Simulation summary

With r2SCAN+D3(BJ), we obtain for monoclinic MgGeO$_{3}$ [P2$_{1}$/m] (+2.4% equibiaxial strain in (001)) a ΔE vs. the undeformed cell of 11.15 meV/atom and a mean biaxial stress (tension positive) of 6.180 GPa.

With PBEsol0, we obtain for orthorhombic Rb$_{2}$TlAsO$_{4}$ [Imm2] a computed E$_{g}$ (direct) of 5.561 eV.